hexagonal ZrV$_2$ (space group P6$_3$/mmc, #194), (10-10) facet, film 8.9 angstroms in thickness | HSE12s | calculated band gap 0.00 eV; vs experimental value: bulk ZrV2 (Fd-3m): band gap = 0 eV (a metal, no gap)
Nb8CN3 (space group P-3m1), neutral N vacancy (site 1 of 2), 48-atom cell, from the pure elements | optPBE-vdW (remark: doubtful: it includes the strain energy of another functional's geometry) | defect formation energy 3.28 eV
hexagonal Nb$_2$Fe$_3$Al (space group P6$_3$/mmc, #194) | r²SCAN | density of states within about 0.4 eV of the Fermi level 0.768 states/eV per atom | spin polarisation near the Fermi level 48.54 % | shear modulus (Hill average) 104.2 GPa | Young's modulus (Hill average) 261.6 GPa | elastic constant C11 357.2 GPa | elastic constant C12 100.2 GPa
tetragonal HfTaSi (space group P4/mbm, #127) | MACE-MPA-0 (machine-learned potential) | volume 17.3 Å³/atom
VCr2Mn (space group I4/mmm), (100) surface, 8.0 Å film | r²SCAN-L | work function 4.79 eV
Y3In3Se2S4 (space group P1) | r²SCAN (remark: doubtful: this method may have relaxed the cell to another structure than the given one) | hole mass (harmonic mean over directions) 0.620 m_e | shear modulus (Hill average) 12.38 GPa | Young's modulus (Hill average) 30.62 GPa | energy of mixing from YInSe2 and YInS2 in the R3m structure -5.216 meV/atom
Mg2Zn5O7 (space group Imm2), Al substituting for Zn (site 1 of 3), 1 in 10 | r²SCAN | calculated widest gap near the Fermi level 1.527 eV | calculated gap between filled and empty levels 0.000 eV
monoclinic RbAuBr$_4$ (rubidium tetrabromoaurate) (space group P2$_1$/c, #14), (001) facet, film 8.7 angstroms in thickness | sX-LDA | electron affinity 5.54 eV
orthorhombic Sc$_3$As$_2$ (space group Pnma, #62), (010) facet, film 3.9 angstroms in thickness | r²SCAN+D3(BJ) (remark: doubtful: it includes the strain energy of another functional's geometry) | surface energy 1.68 J/m2
rhombohedral AuAlS$_2$ (space group R-3m, #166) | PBEsol | mean electron mass 0.29 m_e
tetragonal CuO (cupric oxide) (space group I4/m, #87), neutral H$_{\mathrm{i}}$ center, O-rich limit, 32-atom supercell | PBEsol | defect formation energy -0.13 eV
orthorhombic YMnAlS$_4$ (space group Imma, #74), neutral Va$_{\mathrm{Al}}$ center, supercell size: 28 atoms | HSE06 (remark: not the ground state) | net spin moment of the cell 17 μB | largest spin moment on one atom 4.161 μB